{"formula": "GeSSe", "sg": "P3m1, #156", "xc": "r2SCAN+D3(BJ)", "me* [m0]": 0.36}
{"formula": "Mn3Ge", "sg": "Pm-3m, #221", "xc": "PET-OMat-S (machine-learned potential)", "lowest optical-branch frequency at the BZ center (negative for an imaginary mode) [cm-1]": 200.4}
{"formula": "ReMoS2Se2", "sg": "P-6m2, #187", "case": "biaxial ε∥ = +1%, (0001) plane", "xc": "r2SCAN meta-GGA", "density of electronic states g(E) within roughly 0.2 eV on either side of the Fermi level [states/eV per atom]": 0.554}
{"formula": "VLaSe4", "sg": "P-6m2, #187", "xc": "PBE+D3(BJ)", "volume [Å^3/atom]": 24.6}
{"formula": "ZnSiPAs", "sg": "I212121, #24", "xc": "DFT (PBE)", "heat of formation [eV per atom]": -0.25}
{"formula": "ZnCdS2", "sg": "I-42d, #122", "xc": "DFT (PBE)", "theoretical lowest direct band-gap energy E_dir [eV]": 1.415}
{"formula": "InGa4N4Sb", "sg": "R3m", "xc": "LAK", "theoretical Eg [eV]": 0.00}
{"formula": "Al5P3As2", "sg": "R3m", "xc": "DFT (PBEsol)", "volume [Å^3/atom]": 21.4}